| compound | case | theory | remark | result |
|---|---|---|---|---|
| AlH2(a) → AlH(a) + H(a) on IrAl(110)-Al/Ir | - | harmonic transition-state theory on rev-vdW-DF2 | this method missed its lab check on barriers | log10 of the backward rate constant in site⁻¹ s⁻¹ at 300 °C and unit coverages 11.2 |
| reaction Rh(Me-amd)(CO)2* → Rh(CH3NC(CH3)NCH2)(CO)2* + H* on Rh(111) | Me-amd: N,N'-dimethylacetamidinate | harmonic transition-state theory on RPBE//rev-vdW-DF2 | a bond is so stretched that an adsorbate may be little more than its pieces; a ligand is bound by another atom than usual | log10 of the backward rate constant in site⁻¹ s⁻¹ at 300 °C and unit coverages 12.1 |
| reaction SiCl4* → SiCl3* + Cl* on Si-terminated tetragonal MoSi2(112) precovered with 3.2 CH per nm² | 1.24 nm² surface supercell | harmonic transition-state theory on RPBE//rev-vdW-DF2 | the saddle is mainly another motion than the bond's breaking | log10 of the backward rate constant in site⁻¹ s⁻¹ at 300 °C and unit coverages -7.5; log₁₀ of the reaction probability per gas-surface collision at 300 °C, without blocking by the layer -11.0 |
| the reaction Ni(acac)* → Ni* + acac* on Al/Ni-terminated NiAl(110) precovered with 6.4 O per nm² | 0.94 nm² cell, acac: acetylacetonate | harmonic transition-state theory on r²SCAN+rVV10//rev-vdW-DF2 | the same calculation in rev-vdW-DF2 missed its lab check on clean surfaces' barriers; the saddle has no imaginary mode on a rigid slab; the search may have missed a lower arrangement of the layer | log10 of the backward rate constant in site⁻¹ s⁻¹ at 300 °C and unit coverages 9.3 |
| the reaction SiBrCH3* → CH3* + SiBr* on Si-terminated C54-TiSi2(111) | - | harmonic transition-state theory on r²SCAN+rVV10//rev-vdW-DF2 | the same calculation in rev-vdW-DF2 missed its lab check on barriers; a lower minimum than the products' lies just after the saddle | log10 of the backward rate constant in site⁻¹ s⁻¹ at 300 °C and unit coverages 3.9 |
| elementary step CH2C(C)CH* → CH2CC* + CH* over Ru(0001) in the presence of 3.9 preadsorbed CN species per nm² | 1.02 nm² surface supercell | harmonic transition-state theory on rev-vdW-DF2 | this method missed its lab check on clean surfaces' barriers; the layer rearranges into a higher form than its reference, and a lower one may exist | log10 of the backward rate constant in site⁻¹ s⁻¹ at 300 °C and unit coverages 3.8 |
| decomposition of the HCl adsorbate to Cl and H adatoms on mixed N/Ti-terminated TiN(100) | - | harmonic transition-state theory on RPBE//rev-vdW-DF2 | no saddle, as the path falls straight to the products; a reactant or product has no intact minimum | log10 of the backward rate constant in site⁻¹ s⁻¹ at 300 °C and unit coverages 3.2 |
| decomposition of surface-bound cyclopentadienyl into an adsorbed CCHCHCHCH ring and one hydrogen adatom on the silicon-terminated (10-12) face of NbSi2 | - | harmonic transition-state theory on r²SCAN+rVV10//rev-vdW-DF2 | the same calculation in rev-vdW-DF2 missed its lab check on barriers; the surface itself rearranges | log10 of the backward rate constant in site⁻¹ s⁻¹ at 300 °C and unit coverages 0.4 |